DFT-r2SCAN run on Ta at the Σ9 (114)[1-10] symmetric tilt grain boundary in fcc Rh, substituting for Rh, 0.82 solute atoms per nm² finished: minimum Ta–Rh separation = 2.63 Å, net Bader charge of the Ta solute atom = 1.62 e, grain boundary expansion relative to the clean boundary, measured along the boundary normal = 0.02 Å